Simulation summary

hydroxylated α-cristobalite SiO2(101) (single silanols, 4.9 OH/nm²), surface O atom (bonded to H, and to C of the adsorbate; accepting an H bond from O, donating an H bond to O; 1.3 Å above the adsorbate-free surface's top heavy atom) beside reacted COF2 (turned into CHF2O2 (with OH from the slab, on Si)), coverage 0.61 per nm² / r2SCAN on r2SCAN+rVV10 geometries (remark: other products may be lower) / ground-state Bader charge of O -1.23 e / O Bader charge (core-hole state, incl. hole charge) -0.71 e
aqueous cleavage of the Al-O bond of Al(OH)2(H2O)-OSi(OH)3 (a cluster model of a silicate of Al) by oxalic acid, 3 further explicit waters, etchant at 1 mol/L, a path on which the metal first binds the new group / ωB97M-V/C-PCM//B3LYP-D4 (remark: this method missed its lab check; includes the metal's uptake of water; the metal may hold too few waters; forms with a further bridge, which can be much lower, were left out) / Gibbs free energy of the reactant complex relative to the separated reactants at 25 °C -14.4 kJ mol⁻¹ / ΔG of TS1 for Al-O bond formation at 25 °C with respect to the separate reactants 7.8 kJ mol⁻¹ / G(first intermediate) − G(separated reactants) at 25 °C (intermediate with the bond intact and a new non-water group on the metal) -41.0 kJ mol⁻¹ / relative free energy of TS2 at 25 °C (Al-O bond formation, separated reactants taken as zero) -11.3 kJ mol⁻¹ / Gibbs energy of the 2nd intermediate with respect to the infinitely separated reactants at 25 °C (bond retained, new group other than water coordinated to the metal) -98.0 kJ mol⁻¹ / ΔG(TS3, H transfer) vs. separated reactants at 25 °C -45.2 kJ mol⁻¹
monolayer WS2 with an adsorbed Mn_6 cluster, unreacted with the surface / HSE06+D3(BJ)//r2SCAN+rVV10 (remark: the same calculation in r2SCAN+rVV10 missed its lab check; the program warned about an electronic state; the flat form isn't level) / energy of the heaped or upright form less the flat-lying form 0.07 eV
H-terminated Ge(110) except at the reaction site, reaction SiH3Cl(g) → SiH2Cl* + H* (dissociative adsorption) at two bonded surface atoms (bare Ge and bare Ge), 1.36 nm² cell / r2SCAN+rVV10 / Si-Ge bond length of the newly formed bond in the product 2.39 angstrom / H-Ge bond length of the newly formed bond in the product 1.54 angstrom
gaseous RuS, name: ruthenium monosulfide / ωB97M-V//ωB97X-D3(BJ) / Ru 5s character of the excess-electron orbital in the relaxed anion 58 % / Ru 4d character of the excess-electron orbital in the relaxed anion 33 % / S 3p character of the excess-electron orbital in the relaxed anion 7 % / rms radius of the added electron's orbital at the anion equilibrium geometry 1.9 angstrom
the gas-phase ion-pair formation e⁻ + InF2(OH) → InF2⁺ + OH⁻ + e⁻ / PBE0-D3(BJ)//ωB97X-D3(BJ) (remark: not checked against measurements) / thermodynamic threshold energy at 0 K 10.70 eV
a Si dangling bond (backed by two O and one Si) near the interface of SiO2 on Si0.75Ge0.25(110) strained to Si, 1.4 Å into the amorphous SiO2 from interface 1, Fermi level at the VBM of Si0.75Ge0.25, against H2 molecules / HISS (remark: one site in one model; not checked against measurements) / ΔE_f (q = +1) from the H-terminated site 1.13 eV / ΔE_f (q = 0) from the H-terminated site 1.62 eV / ΔE_f (q = -1) from the H-terminated site 3.21 eV
hcp Mg [P63/mmc], (10-11) top surface, current along [-12-10], single crystal with fully diffuse surfaces / r2SCAN + a Boltzmann size-effect model / thin-film resistivity at 295 K and 5 nm thickness 12.5 uOhm cm / thin-film resistivity at 295 K and 10 nm thickness 8.79 uOhm cm / thin-film resistivity at 295 K and 20 nm thickness 6.68 uOhm cm
gas-phase negative ion formation via e⁻ + GeHI3 → GeI3⁻ + H / r2SCAN-D4//ωB97X-D3(BJ) (remark: not checked against measurements) / thermodynamic threshold energy at 0 K -0.85 eV
one Ag atom on free-standing monolayer 1H-MoS2 with two S vacancies, one in each face and as close as they can be, at 2% biaxial tension / RPBE on r2SCAN+rVV10 geometries (remark: the same calculation in r2SCAN+rVV10 missed its lab check) / E_b at the lowest-energy site, relative to the free atom (positive = bound) 1.58 eV / energy at the top of the pass-through barrier, relative to the atom far from the sheet 1.69 eV / energy of the most strongly bound site measured from the adatom state on the pristine sheet -1.65 eV / saddle-point energy for permeation through the sheet, relative to an adatom on the pristine sheet 1.62 eV
H-covered diamond(001)-2×1, neutral P atom on C's site, 1.01 nm² cell / r2SCAN+rVV10 (remark: this method missed its lab check; a carrier lies partly on the slab's underside; its electronic state is in doubt) / ΔE_seg (L9 → L2), <0 favourable -2.27 eV / energy change on moving the atom from the ninth to the third layer, between dimer rows -1.57 eV / third-layer segregation energy under a dimer row, referenced to the ninth layer, negative if favourable 0.25 eV / ΔE_seg (L9 → L4, trough site between dimer rows), <0 favourable -0.85 eV / ΔE(9→4) under a dimer row, negative when favorable 0.44 eV / E(layer 6) − E(layer 9) -0.03 eV
bond cleavage in MoO2(NH)* yielding MoO2N* and H* on the Mo/N-terminated (001) facet of β-phase Mo2N / r2SCAN+rVV10//rev-vdW-DF2 (remark: the same calculation in rev-vdW-DF2 missed its lab check) / reaction barrier measured from the adsorbed reactant 1.31 eV